Calculations on hexagonal Ni3Sn with DFT-r2SCAN yield a density of 9.77 g/cm³, an energy above competing phases of 8 meV/atom, a cohesive energy of 4.43 eV/atom and a states at Fermi level of 0.51 per eV per atom.